Calculated properties

[r²SCAN] tetragonal Ti2CN [I41/amd], Ru diffusing interstitially, ordered phase of the alloy: q_Bader(Ru) at the transition state = 0.17 e, local magnetic moment on Ru in the transition state = 0.0 μB, transition-state relaxation volume = 25.1 Å^3, closest Ru-N contact in the saddle-point configuration = 1.86 Å, closest Ru-C contact in the saddle-point configuration = 2.14 Å, closest Ru-Ti contact in the saddle-point configuration = 2.20 Å
[r2SCAN+rVV10] amorphous HfO2 with 6.7 F per nm², reaction aniline → NHPh* + H* (by N-H scission), 1.19 nm² cell (remark: one patch of a glass that a learned potential made; the slab has a lower form): QTAIM charge of the reacting O atom at the transition state = -1.33 e, QTAIM charge of the reacting Hf atom at the transition state = 2.72 e, QTAIM charge of the reacting N atom at the transition state = -1.28 e, QTAIM charge of the reacting H atom at the transition state = 0.55 e
[PBE0-D3(BJ)] gas-phase reaction BMe2(OEt) → BMe(OEt) + Me: d(B-C) to the leaving ligand in the reactant = 1.576 Å, total Mayer-Wiberg bond order to the leaving ligand = 1.00, relaxed force constant of the breaking bond = 359 N/m, q_Bader(LG), reactant (LG = leaving group) = -0.67 e, bond snapping energy (electronic, unrelaxed fragments) = 482 kJ/mol
[r²SCAN] F_O in amorphous In-Ga-Zn-O (In:Ga:Zn = 4:2:3), site-averaged, EF at the CBM, relative to ½F2 and ½O2 (remark: a learned potential made the glass; not checked against measurements; some of its traps are shallow in r2SCAN, and may ionise in a larger cell): formation energy of the defect in the -1 charge state = 0.69 eV
[r2SCAN+rVV10] Si30B8O72 model of borosilicate glass with four B for every 15 Si, reaction B-O + NH3 → B-NH2 + H-O of one molecule with one B-O bond, at one 1.37 Å bond picked for a low product, with the attacked B bonded to 3 O, and the leaving O to 2 B at an angle of 130° to the bond, before the molecule comes (remark: the glass is a bond-switching model): Bader charge on the attacked B atom = 2.44 e, atoms-in-molecules (AIM) net charge of the leaving oxygen = -1.63 e
[r2SCAN+rVV10] borophosphosilicate glass (Si28B6P4O75, B:P:Si = 3:2:14), one H2O molecule, at the saddle point in the ring of 8 Si, 2 B, 1 P and 11 O atoms forming one cell's bottleneck, centered 2.04 Å from the closest atom of the undeformed glass, with a closest contact of 1.58 Å between H and O (remark: the glass is a bond-switching model; a lower path may be missing): highest harmonic vibrational wavenumber of the guest in the rigid glass = 3710 cm^-1, ω_harm of the guest (2nd highest mode, fixed host) = 3350 cm^-1, 3rd highest harmonic frequency from the guest-only partial Hessian = 1650 cm^-1, 4th highest harmonic normal-mode frequency of the gas species with the glass network fixed = 730 cm^-1, 5th highest harmonic normal-mode frequency of the gas species with the glass network fixed = 600 cm^-1, 6th highest harmonic normal-mode frequency of the gas species with the glass network fixed = 460 cm^-1
[optB88-vdW//rev-vdW-DF2] reaction Mo(acac)* + O* → Mo(CH3C(O)CHC(CH2)O)* + OH* on Mo(111), acac: acetylacetonate (remark: this method puts whole depositions too far uphill): ΔE_rxn (species adsorbed separately) = 0.03 eV
[r²SCAN] amorphous-phase InGaZnO4, In atom (bonded to 6 O; 3.57 Å from the defect) at interstitial H (charge +1; as a hydroxyl; nearest metals Zn at 2.4 Å, Ga at 2.5 Å, In at 2.8 Å, In at 2.9 Å and Zn at 2.9 Å) (remark: such values missed their lab check, which had only other elements; a learned potential made the glass; includes a lasting rearrangement of the glass): C_Q(¹¹⁵In) = 114 MHz, EFG asymmetry parameter η = 0.55
[harmonic transition-state theory on optB88-vdW//rev-vdW-DF2] the reaction CoCl2* + Si* → CoCl* + SiCl* on Si-terminated CoSi2(111) (remark: the same calculation in rev-vdW-DF2 missed its lab check on barriers): 200 °C forward rate constant per site at unit coverages, log10(k/s⁻¹) = 8.5, 300 °C forward rate constant per site at unit coverages, log10(k/s⁻¹) = 9.2, 400 °C forward rate constant per site at unit coverages, log10(k/s⁻¹) = 9.8, log10 of the backward rate constant in site⁻¹ s⁻¹ at 300 °C and unit coverages = 7.1
[r²SCAN] amorphous In-Ga-Zn oxide (In:Ga:Zn = 3:1:2), O atom (bonded to 3 In; 3.27 Å from the defect) at an O vacancy holding one H (charge -1; as H on metal; the missing O was bonded to 3 In and 1 Zn; nearest metals In at 1.7 Å, In at 2.1 Å, In at 2.5 Å, In at 2.7 Å and Zn at 3.7 Å) (remark: not checked against measurements; a learned potential made the glass; it may ionize in a larger cell; metals trap two of the electrons, and in HSE06 such forms are almost never as stable as charge +1; without the cell's charged background, about 0.2 eV higher per unit of positive charge; with the core hole its sign may differ): O 1s XPS binding energy shift (initial-state approximation) referenced to the mean of all O sites in the defect-free film = -0.76 eV, defect-induced initial-state shift in the O 1s binding energy of the same atom = -0.10 eV
[PBE0-D3(BJ)//ωB97X-D3(BJ)] dissociative attachment process e + OsOF3 → F⁻ + OsOF2 in the gas phase (remark: not checked against measurements): thermochemical onset at 0 K = 0.36 eV
[transition-state theory on r2SCAN-D4//PBE0-D3(BJ)] gas-phase reaction Al(OMe)3 + H2O → Al(OH)(OMe)2 + MeOH (remark: not checked against measurements; the saddle lies below the separated products; the reactants first form a complex; the barrier from the reactants' complex may be much higher; at the collision or kT/h limit): log10 of the pseudo-first-order rate coefficient (s⁻¹) at 400 °C under 100 Pa of the co-reactant = 6.9
[LAK + Landauer transport] Ru substituting for Al at the Σ3 (112)[1-10] symmetric tilt grain boundary in CsCl-type NiAl, 1.24 solute atoms per nm² (remark: the same calculation in r2SCAN missed its lab check on pure metals' clean boundaries; a lower, rearranged form isn't counted; may not be converged): excess specific resistance relative to the clean boundary = 0.174 fΩ m², area-normalized resistance = 0.480 fΩ m², ⟨R⟩, average electron reflection probability = 33.4 %, area-normalized Landauer conductance = 0.6960 ×10¹⁵ S/m²
[r2SCAN ΔSCF on r2SCAN+rVV10 geometries] bare Ir(111), I atom (bonded to Hf, and to 3 Ir of the surface) of intact adsorbed HfI4, coverage 0.98 per nm² (remark: its lab check passed, but had no case like this; partly dissociated, with a bond stretched by over 18%; at best metastable, as a reacted form is lower): binding energy Eb of the iodine 3d5/2 level with respect to the Fermi energy after calibration to one experimental line = 619.98 eV
[harmonic transition-state theory on rev-vdW-DF2] the reaction cyclo[C(C(CH)(CH3))CHCHC(CH3)CHCH]* + O* → cyclo[C(C(C)(CH3))CHCHC(CH3)CHCH]* + OH* on Ru(0001) (remark: this method missed its lab check on barriers): 200 °C forward rate constant per site at unit coverages, log10(k/s⁻¹) = -1.5, 300 °C forward rate constant per site at unit coverages, log10(k/s⁻¹) = 1.1, 400 °C forward rate constant per site at unit coverages, log10(k/s⁻¹) = 3.0, log10 of the backward rate constant in site⁻¹ s⁻¹ at 300 °C and unit coverages = 5.0
[r²SCAN] a-InGaZnO (In:Ga:Zn = 10:1:1), O atom (bonded to 4 In; 2.68 Å from the defect) at an O vacancy holding two H (charge +2; as one H on metal and a hydroxyl; the missing O was bonded to 4 In; nearest metals In at 2.1 Å, In at 2.2 Å, In at 2.3 Å, In at 2.3 Å and In at 3.4 Å) (remark: such values missed their lab check; a learned potential made the glass): nuclear quadrupole coupling constant C_Q of ¹⁷O = -2.03 MHz, EFG asymmetry parameter η = 0.70
[r2SCAN+rVV10 on rescaled rev-vdW-DF2 geometries] single substitutional Sn impurity in the surface plane of W(100) (remark: the same calculation in rev-vdW-DF2 missed its lab check on pure metals): substitution energy referenced to solid α-Sn and solid W = -1.98 eV, impurity segregation energy, E(this site) − E(same site type 4.6 Å deep) = -4.11 eV
[PBEsol on HSE06 geometries] α-Al2O3 [R-3c], F on O's site next to interstitial H, charge +1, spin 1/2, about C1 symmetry, nucleus: Al with 5 O at 1.86 to 1.95 Å, 1 H at 1.93 Å and 1 F at 2.03 Å, 1.93 Å from the atom with the most spin (remark: this charge is never the stable one): ²⁷Al nuclear quadrupole coupling constant (NQCC) = 6.73 MHz, Voronoi spin population of the atom = 0.012 electrons
[r2SCAN-D4//PBE0-D3(BJ)] gas-phase reaction RuCp(dmpd) → RuCp + dmpd, dmpd: 2,4-dimethylpentadienyl (remark: not checked against measurements): ΔH_diss(298 K) of the bond = 498.7 kJ/mol
[PBEsol on r2SCAN+rVV10 geometries] Ba-substituted Ruddlesden-Popper Sr2TiO4 (2 Ba on Sr sites per 4 f.u.), lowest arrangement found, stress-free, space group Pmma, the ideal Ruddlesden-Popper cell's axes a ≤ b (remark: not checked against measurements): mean Z*aa(Sr) = 2.40 e, site-averaged b-axis Born effective charge of strontium = 2.40 e, average Born effective charge of Sr along the c axis = 2.70 e, mean Z*aa(Ba) = 2.65 e, site-averaged b-axis Born effective charge of barium = 2.65 e, average Born effective charge of Ba along the c axis = 2.93 e
[r²SCAN] polar o-ZrO2 with 3.12% of the cations replaced by Ca and 1.56% of the O sites left vacant as compensation, ε = -1% (biaxial), (001) film, Zr31CaO63 SQS supercell, uniform P reversal along the tetragonal-mediated path (remark: not checked against measurements): barrier height for polarization switching = 33.4 meV per formula unit, energy offset of the reversed-polarization state from the starting state, without dopant migration = 15.4 meV per formula unit, ferroelectric polarization Ps along c, half of the total reversal 2P_s = 50.1 μC/cm2
[PBEsol ΔSCF on r2SCAN+rVV10 geometries] bare NiSi(010), in the setting Pnma, whose b is the shortest axis, Cl atom (bonded to Si) of intact adsorbed SiCl4, coverage 0.89 per nm² (remark: not checked against measurements; the thin slab distorts; the surface is metastable, as it has a lower form; at best metastable, as a reacted form is lower; a charge-transfer final state, so the main line may lie higher): Cl 2p3/2 binding energy shift relative to Cl bonded to Si in gas-phase SiCl4 (work function of the adsorbate-free surface added) = -2.47 eV
[rev-vdW-DF2] solid Cu(C13H17N2)2 (C13H17N2 has SMILES CCN=C(C)C=C([N-]C)c1ccccc1), molecular solid, space group: P-1, formula units per primitive cell: 2: D_calc = 1.282 g/cm^3
[r2SCAN-D4/SMD//B3LYP-D4 with 12 explicit outer waters] the aqueous equilibrium [RuF(OH)3(H2O)2] ⇌ [RuF(OH)4(H2O)]⁻ + H⁺ (remark: the same calculation in ωB97M-V/SMD missed its lab check; the method's mean absolute error on like measurements is 2.6 log units; a structure keeps a stray imaginary mode): ionisation constant pKa at 25 °C = 3.2
[B2GP-PLYP-D3(BJ)//ωB97X-D3(BJ)] the gas-phase dissociative electron attachment e⁻ + AlCl(NCO) → Al(NCO)⁻ + Cl (remark: not checked against measurements): thermochemical onset at 0 K = 2.87 eV
[r2SCAN-D4//ωB97X-D3(BJ)] the gas-phase ion-pair formation e⁻ + MnOCl → MnO⁺ + Cl⁻ + e⁻ (remark: not checked against measurements): thermochemical onset at 0 K = 8.92 eV
[r2SCAN + a Boltzmann size-effect model] hexagonal RhTe [P63/mmc], (10-11) single crystal, transport along [-12-10], fully diffuse surface scattering (p = 0) (remark: not checked against measurements; its bulk resistivity comes from a calculation that missed its lab check): line resistivity at 295 K (5 nm CD, aspect ratio 1) = 57.8 μΩ-cm, line resistivity at 295 K (10 nm CD, aspect ratio 1) = 42.0 μΩ-cm, line resistivity at 295 K (20 nm CD, aspect ratio 1) = 34.5 μΩ-cm
[r2SCAN + SOC] orthorhombic Lu3Ni2Ge3 [Cmcm], r2SCAN-relaxed structure, a < b < c: (ρ₀λ)_a, constant mean free path = 21.1 ×10⁻¹⁶ Ω m², ρλ along the b axis at constant λ = 30.2 ×10⁻¹⁶ Ω m², product of bulk resistivity and electron mean free path for current along c, with constant mean free path = 46.1 ×10⁻¹⁶ Ω m², ρλ (constant λ, from direction-averaged σ) = 29.4 ×10⁻¹⁶ Ω m²
[rev-vdW-DF2 on r2SCAN+rVV10 geometries] single Ru atom on Se-deficient freestanding monolayer 1H-WSe2, two neighbouring Se atoms removed from the top surface (remark: not checked against measurements): Eb(top→bottom) through the sheet, referenced to the landing site = 3.91 eV, through-sheet diffusion barrier from below, starting at the landing site = 1.09 eV
[r²SCAN] amorphous In-Zn oxide (In:Zn = 2:1), O atom (neighbours Zn at 1.96 Å (which has 4 O), Zn at 1.97 Å (3 O), In at 2.19 Å (6 O), In at 2.41 Å (6 O); 3.52 Å from the defect) at an O vacancy (charge +1; the missing O was bonded to 1 In and 2 Zn; nearest metals Zn at 1.8 Å, In at 2.1 Å, Zn at 2.5 Å, In at 3.5 Å and In at 3.5 Å) (remark: a learned potential made the glass; this form is never the stable one in HSE06): atomic s spin population ρs in the PAW sphere = 0.004 electrons, α minus β p-electron population in the atom's PAW sphere = 0.050 electrons
[DD-PBE0 + transition-state theory with r2SCAN prefactors] an O vacancy in amorphous In-Ga-Zn oxide (In:Ga:Zn = 2:3:1), 174-atom sample no. 6 (remark: a learned potential made the glass; not checked against measurements; a lower path may be missing): log10(D [cm²/s]) (q = +2, T = 100 °C) = -24.3, log10(D [cm²/s]) (q = +2, T = 200 °C) = -19.5, log10(D [cm²/s]) (q = +2, T = 300 °C) = -16.4, log10(D [cm²/s]) (q = +2, T = 400 °C) = -14.1
[rev-vdW-DF2] SiCl3N(C(CH3)(NCH3))(CH3) adsorbed on Si-terminated IrSi(011) (axes b < a < c) (remark: this method missed its lab check; a lower, chelated state may have been missed): ΔE_ads (negative for stable adsorption) = -1.38 eV, formation energy relative to CH4(g), NH3(g), SiH4(g), HCl(g) and H2(g) = 0.08 eV